Simulation summary

- monoclinic TaV2N [#12]: DFT (PBEsol) V/N 12 Å^3/atom
- tetragonal Ba4TiSn3S12 [#107]: DFT (PBEsol) V/N 26 Å^3/atom